First-principles data

According to r2SCAN, InGa3Al2P2As4 [P1] has a hole mass (harmonic mean over directions) of 0.219 m_e, a highest zone-centre vibration of the computed cell of 426.9 cm⁻¹ and an energy of mixing from Ga2AlPAs2 and In2AlPAs2 in the Cm structure of 9.932 meV/atom. According to SevenNet-l3i5 (machine-learned potential), VWTi2Si4 [Pmm2] has a volume of 14.6 Å³/atom. According to r2SCAN, orthorhombic TiSi$_{3}$C$_{4}$ [Amm2] (+2% biaxial strain in the (001) plane) (remark: without LO-TO splitting) has a highest zone-center phonon frequency of 806 cm-1. At the PET-MAD-S 1.6 (machine-learned potential) level, Cu2In4SbAsTe4 [C222] shows a shear modulus (Hill average) of 19.94 GPa, a Young's modulus (Hill average) of 52.55 GPa, a Poisson's ratio (Hill average) of 0.318, a longitudinal speed of sound in a polycrystal of 3.576 km/s, a transverse speed of sound in a polycrystal of 1.849 km/s and an elastic Debye temperature of 196.8 K. At the HSEsol level, cubic ZnAu$_{2}$Zr [Fm$\bar{3}$m] shows a density of states within about 0.2 eV of the Fermi level of 0.311 states/eV per atom and a mean Fermi velocity of 8.297 10⁵ m/s. According to r²SCAN+D3(BJ)-ATM, tetragonal Ga$_{2}$ZnAgLa [I$\bar{4}$m2] has a volume of 20.1 Å³/atom. According to optB86b-vdW, monoclinic AgHf [P2$_{1}$/m] (on the lattice of HfPd) has a calculated band gap of 0.00 eV. At the PBEsol level, Au4AgIn [C2/m] (-0.8% uniaxial strain along [001]) shows a lowest optical phonon at the zone centre (negative if imaginary) of 53.00 cm⁻¹. At the mBEEF level, cubic AlSrF$_{6}$ [Fm$\bar{3}$m] shows a formation energy of -3.39 eV/atom. At the PBEsol level, trigonal cobalt metaphosphate (CoP$_{2}$O$_{6}$) [P$\bar{3}$1m] (on the lattice of CoAs2O6) (remark: without LO-TO splitting) shows a highest zone-center phonon frequency of 763 cm-1. According to MACE-MPA-0+D3(BJ) (machine-learned potential), tetragonal LuBa$_{2}$O$_{3}$Br [P4/nmm] has a shear modulus (Hill average) of 31.16 GPa, a Young's modulus (Hill average) of 80.24 GPa, an elastic constant C11 of 118.3 GPa, an elastic constant C12 of 62.74 GPa, an elastic constant C13 of 36.61 GPa and an elastic constant C33 of 79.46 GPa. At the HSE03+SOC level, orthorhombic NbTa$_{2}$Si [Ama2] (+0.5% biaxial strain in the (010) plane) shows a density of states within about 0.2 eV of the Fermi level of 0.860 states/eV per atom, an energy relative to the unstrained cell of 0.733 meV/atom and a mean in-plane stress, positive in tension of 1.467 GPa.